{"compound": "triclinic SeS3", "space_group": "P1", "method": "HSE06+D3(BJ)", "remark": "doubtful: it includes the strain energy of another functional's geometry", "ΔH_mix from the C2/c end members Se and S [meV/atom]": 20.39}